- gas-phase silylation reaction MoO<sub>2</sub>I<sub>2</sub> + Si<sub>2</sub>H<sub>6</sub> → MoO<sub>2</sub>(SiH<sub>3</sub>)I + SiH<sub>3</sub>I: ωB97X-D3(BJ) (remark: a species has a lower, rearranged form) r_Mo–Si (new bond in product 1) 2.55 angstrom, Mayer's bond order for the new molybdenum-silicon bond in the first-listed product 0.93, charge on Mo in the first product from Hirshfeld population analysis 0.71 e
- gas-phase silylation Mo((CH3)3CN)2(N(CH3)2)2 + SiH4 → Mo((CH3)3CN)2(N(CH3)2)(SiH3) + HN(CH3)2: ωB97X-D3(BJ) r_Mo–Si (new bond in product 1) 2.52 angstrom, Mayer's bond order for the new molybdenum-silicon bond in the first-listed product 0.92, charge on Mo in the first product from Hirshfeld population analysis 0.61 e, newly formed H–N bond distance in product 2 1.01 angstrom, second-product Mayer bond order for the newly created H–N bond 0.98
- the gas-phase silylation MoO2Cl2 + Si2Cl6 → MoO2(SiCl3)Cl + SiCl4: ωB97X-D3(BJ) (remark: a species has a lower, rearranged form) r_Mo–Si (new bond in product 1) 2.53 angstrom, Mayer's bond order for the new molybdenum-silicon bond in the first-listed product 0.89, charge on Mo in the first product from Hirshfeld population analysis 0.77 e
- gaseous Mo(SiH3)F5⁺, doublet, rearranged, cation of: pentafluoro(silyl)molybdenum: ωB97X-D3(BJ) Mo–Si distance 3.677 angstrom, shortest Mo–F distance 1.772 angstrom
- gas-phase silylation reaction MoO<sub>2</sub>F<sub>2</sub> + SiHCl<sub>3</sub> → MoO<sub>2</sub>(SiCl<sub>3</sub>)F + HF: ωB97X-D3(BJ) (remark: a species has a lower, rearranged form) r_Mo–Si (new bond in product 1) 2.54 angstrom, Mayer's bond order for the new molybdenum-silicon bond in the first-listed product 0.90, charge on Mo in the first product from Hirshfeld population analysis 0.87 e
- gas-phase silylation reaction MoBr<sub>4</sub> + SiH<sub>4</sub> → Mo(SiH<sub>3</sub>)Br<sub>3</sub> + HBr: ωB97X-D3(BJ) r_Mo–Si (new bond in product 1) 2.46 angstrom, Mayer's bond order for the new molybdenum-silicon bond in the first-listed product 1.04, charge on Mo in the first product from Hirshfeld population analysis 0.41 e, newly formed H–Br bond distance in product 2 1.42 angstrom, second-product Mayer bond order for the newly created H–Br bond 0.99